DFT results

gas-phase dissociative electron attachment e⁻ + SiMe3(hfac) → SiMe3⁻ + hfac, hfac: hexafluoroacetylacetonato by PBE0-D3(BJ)//ωB97X-D3(BJ) (remark: not checked against measurements) → thermochemical threshold at 0 K 3.70 eV
Zn2SnO4 (P4122) with Ce on 12.5% of the Zn sites (3.1×10²¹ cm⁻³), periodic array of neutral dopants, site beside 4 O, at the undoped r2SCAN lattice, no spin-orbit coupling by TASK on r2SCAN geometries (remark: not checked against measurements) → theoretical bandgap of the undoped material 2.893 eV
In-Ga-Zn oxide (amorphous, 5:1:3 metal atomic ratio), O atom (bonded to 1 In, 1 Ga and 2 Zn at 1.90 to 2.22 Å), sample 6, generated by quenching, no defect introduced by LAK on r2SCAN geometries (remark: such values missed their lab check; a learned potential made the glass) → ¹⁷O QCC (C_Q) 2.18 MHz
substitutional N on an O site near the amorphous Al₂O₃/amorphous InGaZnO₄ interface, 6.6 Å into the amorphous InGaZnO4 from interface 2, at a site bonded to 2 Ga + 1 In + 1 Zn, Fermi level at the VBM of amorphous InGaZnO4, against N2 molecules and O2 molecules by r2SCAN (remark: one site in one model; includes a wider rearrangement of the stack; not converged with the cell's size; its depth differs with its charge; not checked against measurements) → formation energy for a defect charge of +1 4.01 eV